Calculated properties

| Compound | Space group | Case | measured | Theory | Result |
|---|---|---|---|---|---|
| FeCu2Sn4 intermetallic | No. 139 | - | - | HSE06 hybrid DFT | frequency of the lowest Γ-point optical mode (negative values denote imaginary frequencies) -66.38 cm^-1 |
| Li2SiSSe2 | No. 44 | - | - | r2SCAN meta-GGA | frequency of the lowest Γ-point optical mode (negative values denote imaginary frequencies) 53.98 cm^-1 |
| Pd3Zn intermetallic | No. 221 | (001) in-plane biaxial strain of -0.75% | - | PET-OMAD-S (machine-learned potential) | frequency of the lowest Γ-point optical mode (negative values denote imaginary frequencies) 135.5 cm^-1 |
| LiAlO2 (lithium aluminate) | No. 122 | at the lattice parameters of LiGaO2 | unstrained LiAlO2 (phase not stated): refractive index 1.6223 (at 589 nm, middle principal value) | r2SCAN meta-GGA | frequency of the lowest Γ-point optical mode (negative values denote imaginary frequencies) 285.5 cm^-1; average high-frequency dielectric constant 2.666; mean long-wavelength refractive index 1.633; refractive index difference n_e − n_o 0.021 |